First-principles data

CCSD(T)//ωB97X-D3(BJ) run on gas-phase dissociative electron attachment e⁻ + PGMEA → CH3OCH2CHCH3 + OAc⁻, parent molecule: 1-methoxy-2-propyl acetate (remark: not checked against measurements) finished: thermochemical threshold energy at 0 K = 0.65 eV
DFT (r2SCAN) run on luzonite-type Ga₃AlAs₄, substitutional W impurity at the Ga site, an ordered alloy (remark: the spin is unsure) finished: unpaired electrons (charge +1) = 2, unpaired electrons (charge -1) = 0.0, local moment on the W atom (charge +1, in its PAW sphere) = 1.60 μB
PW6B95-D3(BJ)//ωB97X-D3(BJ) run on gas-phase ligand exchange between SiH₂I₂ and In(CH₃)₃ to form SiHI₂CH₃ and InH(CH₃)₂ (remark: not checked against measurements) finished: reaction enthalpy at 298 K = -35.7 kJ/mol
DD-r2SCAN run on alpha-quartz silicon dioxide (space group P3₂21), substitutional C impurity at the O site neighboring a missing O atom, net spin 2 μB at charge 0 and 1 μB at charge -1 (remark: the spin is unsure) finished: transition level above valence band (0/-1) = 6.28 eV, transition level below conduction band (0/-1) = 4.30 eV
DFT (PBEsol) run on antipolar orthorhombic (Pbca) HfO2 with Gd on 6.25% of the cation sites and F on 3.12% of the anion sites, stress-free, one quasi-random Hf30Gd2O62F2 cell (remark: not checked against measurements) finished: energy relative to the polar Pca21 phase = -13.3 meV per formula unit
DFT (r2SCAN) run on amorphous In-Ga-Zn-O (In:Ga:Zn = 10:1:1), In atom (bonded to 6 O at 2.07 to 2.46 Å) (the higher in coupling of 2 such), defect-free, quenched sample 7 (remark: such values missed their lab check, which had only other elements; a learned potential made the glass) finished: quadrupole coupling C_Q of ¹¹⁵In = -261 MHz, field-gradient asymmetry η = 0.65
ωB97X-D3(BJ) run on saddle point for the gas-phase Ta(NH₂)₂I₃ + NH₃ → Ta(NH₂)₃I₂ + HI protonolysis reaction, singlet path finished: magnitude of the imaginary frequency = 403 cm-1, total Hirshfeld charge on the first reactant's atoms = -0.02 e
transition-state theory on rev-vdW-DF2 with r2SCAN+rVV10's prefactor run on Mg monomer on monolayer WSe₂ (remark: the same calculation in r2SCAN+rVV10 missed its lab check on barriers; only a scale, as the barrier is under 3 kT) finished: rate per path of hopping in the easiest direction (25 °C) = 1.4e+12 s⁻¹, rate per path of hopping in the easiest direction (100 °C) = 1.7e+12 s⁻¹, rate per path of hopping in the easiest direction (250 °C) = 2.1e+12 s⁻¹, rate per path of hopping in the easiest direction (400 °C) = 2.4e+12 s⁻¹
optB88-vdW//rev-vdW-DF2 run on H* on Co/Si-terminated CoSi(100) bearing 17.9 H* per nm², 1.17 nm² cell (remark: the same calculation in rev-vdW-DF2 missed its lab check on clean surfaces) finished: formation energy (against H2(g)) = 0.03 eV, change in adsorption energy from the clean surface (positive if weaker) = 0.22 eV
HSE06 ΔSCF on r2SCAN+rVV10 geometries run on clean InAs(110) surface, surface In atom (bonded to 3 As, and to O of the adsorbate; 0.6 Å below the adsorbate-free surface's top heavy atom; one of 2 alike) beside the adsorbed product of the step MoO2Cl2 → MoO2Cl* + Cl*, coverage 0.64 per nm² (remark: its lab check passed, but had no case like this; the product may have lower forms) finished: core-level In 3d5/2 binding-energy shift (relative to the substrate's own line) = 0.10 eV
PBEsol on HSE06 geometries run on cubic diamond (carbon), substitutional Be atom neighboring a substitutional S atom, charge -1, spin 1/2, about Cs symmetry, nucleus: C with 3 C at 1.51 Å and 1 Be at 1.61 Å, 2.54 Å from the atom with the most spin finished: isotropic ¹³C hyperfine coupling a = 20.6 MHz, axial ¹³C hyperfine coupling b (A∥ = a + 2b) = 1.47 MHz, net spin on the atom (in its Voronoi cell) = 0.023 electrons
PW6B95-D3(BJ)//ωB97X-D3(BJ) run on gas-phase reaction Ru(C2H5)Cp(CO)2 + Si(NH2)(OSiH3)3 → Ru(NHSi(OSiH3)3)Cp(CO)2 + C2H6, second reactant: a molecular model of an amino group on oxide; surface modeled: silicon oxynitride (remark: not checked against measurements) finished: transition-state enthalpy at 298 K (relative to the separated reactants, singlet path, step 1 of 3) = 196.6 kJ/mol
hybrid DFT (HSE06) run on C on Si's site near the interface of SiO2 on 4H-SiC(1-100), 5.8 Å into the amorphous SiO2 from interface 1, at a site bonded to 4 O (remark: one site in one model; its depth differs with its charge; this method missed its lab check) finished: isotropic C-13 hyperfine coupling of the atom with the most spin (charge state -1) = 676.1 MHz
HISS run on β-Ga2O3 (space group C2/m), Be on Ga's site next to a vacancy of O, on the Ga site with 4 O neighbours at a mean 1.84 Å and the O site with 3 Ga neighbours at a mean 1.91 Å, net spin 1 μB at charge 0 and 0 μB at charge -1, in a metastable form at charge -1 (remark: one charge is never the lowest (negative U); the host also self-traps holes; from an extrapolated curve; such barriers missed their lab check, and real ones can be far lower) finished: Marcus capture barrier (hole capture at charge -1) = 0.90 eV
r2SCAN+rVV10 on rescaled r2SCAN geometries run on ditantalum nitride (space group P3̄1m), bound P–vacancy pair, with the vacancy on the N site,, the lowest of the inequivalent N sites, P next to 6 Ta, including the vacancy's formation, P taken from PH3 with release of H2, removed N referred to the pure element (remark: not checked against measurements) finished: solution energy (without zero-point energy) = 3.33 eV, solution energy (with zero-point energy from r2SCAN) = 3.18 eV
HISS run on F_O in amorphous Ga-Zn oxide (Ga:Zn = 1:2), at an O site originally bonded to Ga at 1.83 Å, Ga at 1.85 Å, Zn at 1.99 Å (remark: a learned potential made the glass; not checked against measurements; one site in one model; one of its charges may have a lower form; includes a lasting rearrangement of the glass) finished: transition level below conduction band (+1/-1) = -0.32 eV
r2SCAN+rVV10 run on rock salt Al0.67Sc0.33N with P on 4.17% of the anion sites, stress-free, one quasi-random Al32Sc16P2N46 cell finished: mean Bader charge of Al = 2.51 e, mean Bader charge of Sc = 1.89 e, mean Bader charge of N = -2.31 e, mean Bader charge of P = -2.31 e
r2SCAN+rVV10//rev-vdW-DF2 run on reaction Ti(N(CH3)2)2Cl2* → Ti(N(CH3)2)2Cl* + Cl* on Si-terminated C54-TiSi2(111) precovered with 8.8 Cl per nm², 1.36 nm² cell (remark: the same calculation in rev-vdW-DF2 missed its lab check on clean surfaces' barriers; the surface itself rearranges; the layer rearranges into a lower form than its reference; the barrier may be too high, as the path starts above the reactants' lowest state; the saddle has no imaginary mode on a rigid slab; counts from the reactant's rearranged layer; the top may be too high, as its layer is in a higher form than the reactant's; the search may have missed a lower arrangement of the layer; may include a further rebuilding of the surface) finished: activation barrier from the adsorbed reactant = 2.12 eV
DFT (r2SCAN) run on H interstitial near the interfaces of HfO₂ on SiO₂ on Si(110), 1.8 Å into the amorphous SiO2 from interface 1, the upper (110) face of Si against SiO2, bonded to 1 O at charge +1, bonded to 1 Hf + 1 Si at charge -1, Fermi level at the VBM of Si, against H2 molecules (remark: one site in one model; not checked against measurements) finished: formation energy (charge +1) = 0.54 eV
r2SCAN+rVV10 on rescaled rev-vdW-DF2 geometries run on Pd in place of one Ta atom 4.6 Å below the Ta(110) surface (remark: the same calculation in rev-vdW-DF2 missed its lab check on pure metals) finished: substitution energy (Pd taken from solid Pd, Ta returned to solid Ta) = -0.78 eV
DFT (r2SCAN) run on a-InGaO (In:Ga = 1:2), O atom (bonded to 1 In and 3 Ga at 1.85 to 2.50 Å), defect-free, quenched sample 3 (remark: such values missed their lab check; a learned potential made the glass; the sign means little, as η is near 1) finished: quadrupole coupling C_Q of ¹⁷O = -2.67 MHz, field-gradient asymmetry η = 0.96
DFT (r2SCAN) run on a-GaZnO (Ga:Zn = 1:5), Zn atom (bonded to 5 O; 2.82 Å from the defect) at interstitial H (charge -1; as a hydroxyl; nearest metals Zn at 2.3 Å, Zn at 2.3 Å, Zn at 2.4 Å, Zn at 2.4 Å and Zn at 2.5 Å) (remark: such values missed their lab check; a learned potential made the glass; it may ionize in a larger cell; metals trap two of the electrons, and in HSE06 such forms are almost never as stable as charge +1; includes a lasting rearrangement of the glass) finished: quadrupole coupling C_Q of ⁶⁷Zn = -12.7 MHz, field-gradient asymmetry η = 0.70
HSE06 on r2SCAN geometries run on amorphous In₂O₃, In atom (bonded to 6 O at 2.10 to 2.28 Å) (the lower in coupling of 2 such), defect-free, quenched sample 7 (remark: such values missed their lab check, which had only other elements; a learned potential made the glass) finished: quadrupole coupling C_Q of ¹¹⁵In = -170 MHz
B3LYP-D4/C-PCM run on the aqueous cleavage of the Si-O bond of Si(OH)2-O in the ring Si(OH)2O(SiH2O)2 (a cluster model of strained SiO2) by HF with HCl, 3 further explicit waters, etchant at 1 mol/L, its parts already together, associative path (remark: this method missed its lab check) finished: Gibbs energy rise at 25 °C (between the two points that set ωB97M-V's barrier) = 60.8 kJ/mol